Task: estimate the PBEsol + Boltzmann transport with a constant mean free path result for Ca5Pt2 (space group C2/c) (r2SCAN structure, axes b < c < a) (remark: not checked against measurements).
Answer: transverse ordinary magnetoresistance Δρ/ρ0 (three-axis mean, B × mean free path = 100 T·nm) 3.5 %, transverse ordinary magnetoresistance Δρ/ρ0 (three-axis mean, B × mean free path = 1000 T·nm) 79 %, three-axis-averaged longitudinal orbital magnetoresistance at Bλ = 100 T·nm 2.0 % and three-axis-averaged longitudinal orbital magnetoresistance at Bλ = 1000 T·nm 43 %

Q: What does HSE06 give for an O vacancy holding one H (charge 0; as H on metal; the missing O was bonded to 3 Ga; nearest metals Ga at 1.8 Å, Ga at 1.8 Å, Ga at 2.5 Å, Ga at 3.1 Å and Ga at 3.4 Å) in am-Ga₂O₃ (remark: not checked against measurements; a learned potential made the glass)?
A: The energy relative to the average of the states with one more and one fewer electron (positive means this form is never stable) is 1.32 eV.

Task: estimate the r2SCAN-D4//ωB97X-D3(BJ) result for electron-impact ion-pair formation from gas-phase SeCl(NH₂) giving Se(NH₂)⁺ and Cl⁻ (remark: not checked against measurements).
Answer: thermodynamic energy threshold E_thr at 0 K 7.64 eV

Task: estimate the PBE0-D3(BJ)/SMD//B3LYP-D4 with no outer waters result for the aqueous equilibrium [Al(H2O)6]³⁺ + HO2⁻ ⇌ [Al(HO2)(H2O)5]²⁺ + H2O (ligand, in any protonation state: peroxide) (remark: the same calculation in ωB97M-V/SMD missed its lab check; the method's mean absolute error on like measurements is 8.8 log units).
Answer: log10 of the complex formation constant at 25 °C 18.8